Calculated properties

crystal; space group; experimental value; functional; calculated band gap [eV]
monoclinic BaAlBO4; Cm, no. 8; -; r2SCAN+rVV10; 4.8
monoclinic AgIn2AsSe2; Cm, no. 8; -; r2SCAN+rVV10; 0.1
orthorhombic CdZnMnTe3; Imm2, no. 44; -; hybrid DFT (HSE06); 2.3
Rb2Sb2Te5; P-1; -; hybrid DFT (HSE06); 0.7
monoclinic LiSnF5; C2/c, no. 15; -; hybrid DFT (HSE06); 6.9
chalcopyrite silver indium telluride; -; band gap 1.0 eV; G0W0 with spin-orbit coupling; 0.8
orthorhombic AlPSe4; I222, no. 23; -; hybrid DFT (HSE06); 2.9
tetragonal Cd3BeTe4; I-42m, no. 121; -; GW (G0W0@HSE06); 2.5
tetragonal FeGa4Al; I4/mcm, no. 140; -; DFT (r2SCAN); 0.0
rhombohedral Ca2NI; R-3m, no. 166; -; hybrid DFT (HSE06); 3.3
Tl2S3; Cmc21; -; r2SCAN+rVV10; 0.8
YAgTe2; P-421m; -; r2SCAN+rVV10; 1.1
Mn2Co; I4/mmm; -; DFT (r2SCAN); 0.0
beta-Ca3Al2N4; -; -; an optimally tuned hybrid; 4.1
half-Heusler ZrRhSb; -; -; hybrid DFT (HSE06); 1.6
Ba3Si6O9N4; P3; -; hybrid DFT (HSE06); 6.0